Computed values

Q: What does PBE+D3(BJ) give for kochkarite (PbBi4Te7) [P-3m1]?
A: The electron effective mass m* is 0.11 m_e.
In the lab, it shows an electron mass of 0.29 m_e (strongly degenerate n-type, plasma edge reflectivity).